Pb on Hf's site in HfZrO4 (P21) (an ordered alloy, with the pure elements as reservoirs) was studied in hybrid DFT (HSE06) (remark: a hybrid suits this metal reservoir poorly; not checked against measurements), where its formation energy with Fermi level in mid gap equals 9.02 eV, its most stable charge with Fermi level in mid gap equals 0.00 e, its formation energy with Fermi level at valence band top (charge 0) equals 9.02 eV and its formation energy with Fermi level at valence band top (charge -2) equals 15.09 eV.
Ar at an interstitial site (Ar_i) in orthorhombic yttrium trifluoride (Pnma) (Δμi = 0 for all elements, relative to the elemental phases) was studied in rev-vdW-DF2 with HSE06 band edges (remark: a lower state may be missing; not checked against measurements), where its formation energy with Fermi level in mid gap equals 5.04 eV and its most stable charge with Fermi level in mid gap equals 0.00 e.
Pd at an interstitial site (Pd_i) in tetragonal AlGaSb2 (P-4m2) (atomically ordered alloy, each species in equilibrium with its pure elemental phase) was studied in rev-vdW-DF2 with HSE06 band edges (remark: a lower state may be missing; not checked against measurements), where its formation energy with Fermi level in mid gap equals 0.40 eV and its most stable charge with Fermi level in mid gap equals 0.00 e.
Within r2SCAN with HSE06 band edges, Zn on Ga's site in Ga3AlP4 (P-43m) (an ordered alloy, with the pure elements as reservoirs) (remark: not checked against measurements) is found to have a formation energy with Fermi level in mid gap of 0.40 eV and a most stable charge with Fermi level in mid gap of -1 e.
A Sc dopant on an Al site (Sc_Al) in cubic Al4AsSb3 (P-43m) (atomically ordered alloy, each species in equilibrium with its pure elemental phase) was studied in hybrid DFT (HSE06) (remark: a hybrid suits this metal reservoir poorly; not checked against measurements), where its formation energy with Fermi level in mid gap equals -0.38 eV, its most stable charge with Fermi level in mid gap equals 0.00 e and its formation energy with Fermi level at valence band top (charge 0) equals -0.38 eV.
Within hybrid DFT (HSE06), Co on B's site in Al7BN8 (Cm) (an ordered alloy, with the pure elements as reservoirs) (remark: a hybrid suits this metal reservoir poorly; not checked against measurements) is found to have a formation energy with Fermi level in mid gap of 0.16 eV, a most stable charge with Fermi level in mid gap of -1 e, a formation energy with Fermi level at valence band top (charge +1) of 0.88 eV, a formation energy with Fermi level at valence band top (charge 0) of 1.10 eV, a formation energy with Fermi level at valence band top (charge -1) of 2.69 eV and a formation energy with Fermi level at valence band top (charge -2) of 7.57 eV.
A Bi dopant on a Cd site (Bi_Cd) in sphalerite-type cadmium(II) telluride (Δμi = 0 for all elements, relative to the elemental phases) was studied in r2SCAN+rVV10 with HSE06 band edges (remark: not checked against measurements), where its formation energy with Fermi level in mid gap equals 1.43 eV and its most stable charge with Fermi level in mid gap equals 1 e.
A B dopant on a Ga site (B_Ga) in cubic AlAs8Ga7 (F-43m) (ordered compound, not a random alloy, Wyckoff site 4a, 4 × As at d_avg = 2.46 Å, Δμi = 0 for every element i (relative to the pure element)) was studied in hybrid DFT (HSE06) (remark: not checked against measurements), where its formation energy with Fermi level in mid gap equals 1.70 eV, its most stable charge with Fermi level in mid gap equals 0.00 e and its formation energy with Fermi level at valence band top (charge 0) equals 1.70 eV.
Within rev-vdW-DF2 with HSE06 band edges, Ge on Ga's site in luzonite Ga3AlAs4 (P-43m) (an ordered alloy, with the pure elements as reservoirs) (remark: not checked against measurements) is found to have a formation energy with Fermi level in mid gap of 1.00 eV and a most stable charge with Fermi level in mid gap of 1 e.
Ag at an interstitial site (Ag_i) in cubic zinc(II) selenide (Δμi = 0 for all elements, relative to the elemental phases) was studied in r2SCAN with HSE06 band edges (remark: a lower state may be missing; not checked against measurements), where its formation energy with Fermi level in mid gap equals 1.59 eV and its most stable charge with Fermi level in mid gap equals 1 e.
Within r2SCAN+rVV10 with HSE06 band edges, Se on Sb's site in zinc-blende GaSb (F-43m) (with the pure elements as reservoirs) (remark: an unsure finite-size correction; not checked against measurements) is found to have a formation energy with Fermi level in mid gap of -0.11 eV and a most stable charge with Fermi level in mid gap of 1 e.
Within rev-vdW-DF2 with HSE06 band edges, an Ag dopant on a Ti site (Ag_Ti) in tausonite (strontium titanium oxide) (Δμi = 0 for all elements, relative to the elemental phases) (remark: not checked against measurements) is found to have a formation energy with Fermi level in mid gap of 11.03 eV and a most stable charge with Fermi level in mid gap of -1 e.
A P dopant on a Se site (P_Se) in clausthalite (lead(II) selenide) (Δμi = 0 for all elements, relative to the elemental phases) was studied in r2SCAN+rVV10 with HSE06 band edges (remark: not checked against measurements), where its formation energy with Fermi level in mid gap equals 1.52 eV and its most stable charge with Fermi level in mid gap equals -1 e.
Within rev-vdW-DF2 with HSE06 band edges, a S dopant on an O site (S_O) in antiferroelectric lead zirconium oxide (site 4f, 2 × Zr at ⟨d⟩ = 2.05 Å, elemental phases as atomic reservoirs) (remark: a lower state may be missing; not checked against measurements) is found to have a formation energy with Fermi level in mid gap of 3.18 eV and a most stable charge with Fermi level in mid gap of 0.00 e.
A P dopant on a S site (P_S) in triclinic Ge4SSe3 (P-1) (atomically ordered alloy, each species in equilibrium with its pure elemental phase) was studied in rev-vdW-DF2 with HSE06 band edges (remark: not checked against measurements), where its formation energy with Fermi level in mid gap equals 0.95 eV and its most stable charge with Fermi level in mid gap equals -1 e.
Within hybrid DFT (HSE06), Pd at an interstitial site (Pd_i) in tetragonal Al2AsSb (P-4m2) (atomically ordered alloy, each species in equilibrium with its pure elemental phase) (remark: a lower state may be missing; a hybrid suits this metal reservoir poorly; not checked against measurements) is found to have a formation energy with Fermi level in mid gap of 0.07 eV, a most stable charge with Fermi level in mid gap of 0.00 e, a formation energy with Fermi level at valence band top (charge +1) of -0.17 eV and a formation energy with Fermi level at valence band top (charge 0) of 0.07 eV.